Computed values

Task: estimate the MACE-MPA-0 (machine-learned potential) result for SnGeMnTe4 in Cm, No. 8.
Answer: atomic volume 29 Å³/atom

Task: estimate the GGA-PBEsol result for KZrO3 in C2/m, No. 12.
Answer: atomic volume 14 Å³/atom

Task: estimate the MS0 result for ScAl4N5 in I-4m2.
Answer: atomic volume 11 Å³/atom

Task: estimate the r2SCAN meta-GGA result for Co3InC in Pm-3m, No. 221 (remark: doubtful: the cells may be in different spin or electronic states, so their differences needn't come from the stated change).
Answer: atomic volume 11 Å³/atom